| compound | symmetry | system | method | remark | result |
|---|---|---|---|---|---|
| the gas-phase dissociation NClBr2⁻ → NClBr + Br⁻ | - | - | ωB97M-V//ωB97X-D3(BJ) | not checked against measurements | dissociation energy (T = 0 K) 0.27 eV |
| diffusion of the Sc self-interstitial along the coincidence interface of Al3Sc(111) with Ta-terminated WC-type TaN(0001) | - | matched at 1:4 surface cells, rotated by 0°, TaN strained by -1.6% and -1.6% | DFT-PBEsol | the same calculation in r2SCAN missed its lab check; an idealized interface; the defect's lowest form includes an antisite, and might come apart; a path might leave an antisite behind; may depend on the cell's width | energy barrier to migration along [10-1] 1.14 eV; energy barrier to migration along [-12-1] 1.14 eV; excess migration barrier over bulk for the easiest direction 0.32 eV; migration barrier in the easiest direction minus the bulk's, plus the segregation energy -0.22 eV |
| diamond cubic Si | Fd-3m | interstitial niobium, charge +1, spin 1, about C3v symmetry, nucleus: Si with 4 Si at 2.35 to 2.36 Å, 4.52 Å from the atom with the most spin, mean of 3 alike | r2SCAN on HSE06 geometries | sensitive to the k-mesh; the isotropic part lacks core polarization | A_iso(²⁹Si) 4.15 MHz; ²⁹Si anisotropic hyperfine parameter b (with A∥ = a + 2b) 0.29 MHz |
| MoI2 | Cmce | - | RPBE//rev-vdW-DF2 | not checked against measurements | enthalpy of formation (from solid Mo and I₂ gas) -0.39 eV atom⁻¹ |
| amorphous HfO2 with 6.7 OH per nm² | - | reaction [C4H10N]* + Hf(NMe2)4 → NMe2* + [C4H10N]Hf(NMe2)3 (Hf(NMe2)4 = tetrakis(dimethylamido)hafnium) at a full inhibitor layer of butylamine (bound by BuNH2 + OH* → C4H10N* + H2O; 4.2 per nm²), less one molecule per cell,, 1.19 nm² cell | r2SCAN+rVV10 | not checked against measurements; in the adsorbed product the ligand only bridges to the surface; one patch of a glass that a learned potential made | reaction energy from the separated reactants to the adsorbed products -0.61 eV |
| dissociation of InCl3(OH2) into InCl2(OH2) and Cl in the gas phase | - | - | CCSD(T)//ωB97X-D3(BJ) | not checked against measurements | D_0 3.87 eV |
| 4-cation-layer rutile (P42/mnm) TiO2(110) slab in vacuum | - | 2×1 cell, with 2 HCl taken up on each face per 38 Å² cell | r2SCAN+rVV10 | not checked against measurements | surface energy σ (mean of both faces, relative to the crystal and free HCl at 0 K) -0.09 J/m²; mean HCl uptake energy per molecule, relative to the adsorbate-free film (negative if downhill) -1.099 eV |
| glassy InGaZnO4 | - | O atom (bonded to 2 Ga and 1 Zn; 3.67 Å from the defect) at an O vacancy holding one H (charge -1; as H on metal; the missing O was bonded to 2 Ga and 2 Zn; nearest metals Zn at 2.0 Å, Ga at 2.0 Å, Zn at 2.0 Å, Ga at 2.4 Å and Zn at 3.3 Å) | HSE06 on r2SCAN geometries | such values missed their lab check; a learned potential made the glass; metals trap two of the electrons, and in HSE06 such forms are almost never as stable as charge +1 | C_Q (e²qQ/h) of ¹⁷O 4.71 MHz |
| amorphous indium zinc oxide with an atomic In:Zn ratio of 1:1 | - | H atom (neighbours In at 1.83 Å (which has 4 O), In at 1.98 Å (5 O); nearest O at 2.44 and 2.54 Å) at an O vacancy holding two H (charge 0; as two H on metals; the missing O was bonded to 4 In; nearest metals In at 2.1 Å, In at 2.1 Å, In at 2.3 Å, In at 2.5 Å and In at 3.5 Å) | LAK on r2SCAN geometries | such values missed their lab check, which had only other elements; a learned potential made the glass; includes a lasting rearrangement of the glass | electric quadrupole coupling constant C_Q of the ²H nucleus 0.068 MHz; quadrupolar asymmetry 0.13 |
| gas-phase EI fragmentation pathway ZrCl3(OAc) + e⁻ → ZrCl2(OAc) + Cl⁺ + 2e⁻ | - | - | r2SCAN-D4//ωB97X-D3(BJ) | not checked against measurements | thermochemical onset at 0 K 17.82 eV |
| monoclinic ZrO2 | P21/c | interstitial H, charge 0, spin 1/2, about C1 symmetry, nucleus: Zr with 7 O at 2.05 to 2.30 Å, 5.71 Å from the atom with the most spin | DFT-HSE06 | this charge is never the stable one | integrated spin magnetization in the atom's Voronoi volume 0.007 electrons; net s-electron spin within the atom's projector augmented-wave sphere 0.002 electrons; d contribution to the site's PAW-sphere spin magnetisation 0.005 electrons |
| zincblende AlP | F-43m | substitutional arsenic on the aluminum site, neutral | r2SCAN + T-matrix and Boltzmann transport | this method missed its lab check | defect concentration nd that lowers κL by 10% at 300 K 2.3e+18 per cm³; defect concentration nd that lowers κL by 50% at 300 K 4.2e+19 per cm³ |
| gaseous GeFBr | - | name: bromofluorogermylene | ωB97X-D3(BJ) | - | harmonic frequency ω_1 (of 3 modes, lowest first) 187 1/cm; harmonic frequency ω_2 (of 3 modes, lowest first) 310 1/cm; harmonic frequency ω_3 (of 3 modes, lowest first) 679 1/cm |
| MoSi2 film grown by thermal ALD from successive MoO2Br2, SiCl4 and H2 exposures, in that order, on Si-terminated tetragonal-phase MoSi2(112) | - | doses: 10 Pa for 2 s then 100 Pa for 10 s then 100 Pa for 10 s, with 5 s purges | a mean-field microkinetic model on r2SCAN+rVV10//rev-vdW-DF2 (worse than guessing on published processes) | this model missed its lab check; some by-products' volatility is assumed; saturation is unsure, as dense layers rebuild the surface; no growth of MoSi2, with solid SiO2 favoured; that may be false, as this functional puts deposition too far uphill | net growth per cycle (GPC) of Mo at 100 °C 0.00 atoms/nm²; net growth per cycle (GPC) of Si at 100 °C 0.00 atoms/nm²; net growth per cycle (GPC) of Mo at 200 °C 0.00 atoms/nm²; net growth per cycle (GPC) of Si at 200 °C 0.00 atoms/nm²; net growth per cycle (GPC) of Mo at 300 °C 0.00 atoms/nm²; net growth per cycle (GPC) of Si at 300 °C 0.00 atoms/nm² |
| wz-Al0.75Sc0.25N with a cation-site Y concentration of 2.08% | - | stress-free, one quasi-random Al35Sc12YN48 cell, uniform polarization reversal through the layered hexagonal structure | DFT-PBEsol | the same calculation in r2SCAN+rVV10 missed its lab check; real films switch at far lower fields | homogeneous-switching coercive field from the path's steepest slope, forward 13.6 MV/cm; intrinsic coercive field for backward switching, from the steepest slope of the energy path 12.9 MV/cm |
| gas-phase reaction Ga(tBu)Cl2 → GaCl2 + tBu | - | - | PBE0-D3(BJ) | - | Ga-C bond length to the leaving ligand in the reactant 1.971 Å; total Wiberg-Mayer bond index to the leaving ligand 0.81; relaxed force constant of the bond that breaks 210 N/m; Q_Bader(L), L = leaving ligand, reactant geometry -0.24 e; unrelaxed electronic dissociation energy 298 kJ mol⁻¹ |
| yttrium substituted on the hafnium site at the 180° domain wall on (110) in ferroelectric Pca2_1 Hf0.5Zr0.5O2 | - | with the tetragonal pattern reversed and the polar layers in register, cations ordered in planes that alternate along c, charge -1, defect at (0.5, 0.5, 0) of the non-polar parent's cell, one defect per 74 Å² of wall, wall moving with oxygen crossing the cation plane | PBEsol on r2SCAN+rVV10 geometries | not checked against measurements; depends on the cell's width; uncorrected for its images' field, which can attract the wall | activation energy for the domain wall to step through the defect (easier direction) 0.200 eV; Ea for the wall step through the defect, harder direction 0.352 eV; highest overall energy barrier for domain-wall motion past the defect in the easier direction 0.370 eV; overall barrier to wall passage through the defect, higher-barrier direction 0.384 eV |
| pristine ruthenium (0001) substrate | - | C atom (in C2H5Zn; bonded to 3 H and C) of the adsorbed product of the step ZnEt2 → ZnEt* + Et*, coverage 0.99 per nm² | r2SCAN on r2SCAN+rVV10 geometries | the product may have lower forms; a charge-transfer final state, so the main line may lie higher | final-state partial charge on C from Bader analysis, including the charge of the core hole -1.09 e; increase in the adsorbate's Bader electron population with the core hole (an overestimate of the charge transfer) 0.53 |
| amorphous In2O3 | - | In atom (neighbours O at 2.11, 2.15, 2.17, 2.21 and 2.25 Å; H at 1.93 Å; nearest metal In at 3.23 Å; 1.93 Å from the defect) at an O vacancy holding two H (charge +2; as one H on metal and a hydroxyl; the missing O was bonded to 4 In; nearest metals In at 1.9 Å, In at 2.2 Å, In at 2.3 Å, In at 2.5 Å and In at 3.7 Å) | DFT-r2SCAN | such values missed their lab check, which had only other elements; a learned potential made the glass | nuclear quadrupole interaction constant C_Q(¹¹⁵In) 85 MHz; quadrupolar asymmetry 0.77 |
| borophosphosilicate glass (BPSG) with 3 B and 2 P atoms per 14 Si atoms (Si28B6P4O75 cell) | - | one Ar atom, at one cell's lowest site, centred 3.09 Å from the nearest atom of the undisturbed glass, closest contact Ar to O 3.17 Å | r2SCAN+rVV10 | not checked against measurements; the glass is a bond-switching model | incorporation energy relative to the isolated gas species (negative if bound) -0.25 eV; ZPE correction to the solution energy 0.01 eV |
| bare W(110) | - | AlCl3 adsorbed on a full inhibitor layer of butanethiol (bound by BuSH → C4H9* + S* + ½ H2; 2.7 per nm²), less one molecule per cell,, 1.48 nm² cell, gas at 10 Pa | transition-state theory on r2SCAN+rVV10 | not checked against measurements; with estimated vibrations | log10 θ_mol,eq (fractional, non-reactive) at 250 °C 0.0 |
| gaseous Fe(OH) | - | name: hydroxoiron | binary-encounter-Bethe (BEB) theory on Hartree-Fock orbitals with an ωB97M-V threshold | not checked against measurements; Hartree-Fock's electronic state may differ from DFT's; a ground state's spin is unsure | total ionisation cross section σ_ion for 50 eV electrons 5.11 Å²; total ionisation cross section σ_ion for 70 eV electrons 5.40 Å²; total ionisation cross section σ_ion for 100 eV electrons 5.38 Å²; total ionisation cross section σ_ion for 200 eV electrons 4.60 Å²; total ionisation cross section σ_ion for 500 eV electrons 2.97 Å²; total ionisation cross section σ_ion for 1000 eV electrons 1.89 Å² |
| NH2 adsorbed on OH-terminated amorphous Al2O3 (7.2 OH nm⁻²) | - | coverage 0.90 per nm², intact | rev-vdW-DF2//r2SCAN+rVV10 | not checked against measurements; one small patch, and a learned potential made the glass; the surface is metastable, as it has a lower form | E_slab+ads − E_slab − E_ads,free -1.06 eV |
| ScAl3 | Pm-3m | substitutional niobium on the scandium site | DFT-r2SCAN | - | Ω_rel (supercell size: 216 sites) -7.1 Å3; shortest defect–Al distance 2.87 Å; net atomic charge of the Nb defect atom from Bader analysis -0.17 e |